DFT results

## aqueous-phase [FeCl(OH)(H2O)4]+, octahedral coordination, spin sextet
B3LYP-D4/C-PCM with 12 explicit outer waters results
mean Fe–Cl bond distance: 2.325 angstrom
mean Fe–OH bond distance: 1.895 angstrom
mean iron–oxygen distance for inner-sphere water ligands: 2.123 angstrom
number of H-bonds donated by the solute to the outer waters: 9
number of hydrogen bonds accepted from outer-sphere water molecules: 3

## [FeCl4]⁻ dissolved in water, tetrahedral, sextet
B3LYP-D4/C-PCM with 12 explicit outer waters results
mean Fe–Cl bond distance: 2.231 angstrom
number of H-bonds donated by the solute to the outer waters: 0.00
number of hydrogen bonds accepted from outer-sphere water molecules: 4

## [FeCl6]3- in aqueous media, octahedral coordination, spin sextet
B3LYP-D4/C-PCM with 12 explicit outer waters results
mean Fe–Cl bond distance: 2.448 angstrom
number of H-bonds donated by the solute to the outer waters: 0.00
number of hydrogen bonds accepted from outer-sphere water molecules: 12